[HSE06 (partly with r2SCAN force constants) + T-matrix and Boltzmann transport] monoclinic hafnium oxide [#14], B replacing Hf, charge +3, B relaxed off the site, like an interstitial beside a vacancy, no free-carrier scattering, 1e20 defects/cm³ (remark: the same calculation in r2SCAN missed its lab check on dopants that give free carriers; the defect's scattering is probably a little low; the host's anharmonic force constants fit less well than usual): mean phonon-defect scattering rate from the force-constant change alone (1.5 THz) = 20 ns⁻¹, mean phonon-defect scattering rate from the force-constant change alone (2 THz) = 100 ns⁻¹, mean phonon-defect scattering rate from the force-constant change alone (3 THz) = 140 ns⁻¹, mean phonon-defect scattering rate from the force-constant change alone (4 THz) = 130 ns⁻¹, mean phonon-defect scattering rate from the force-constant change alone (6 THz) = 150 ns⁻¹, mean phonon-defect scattering rate from the force-constant change alone (8 THz) = 170 ns⁻¹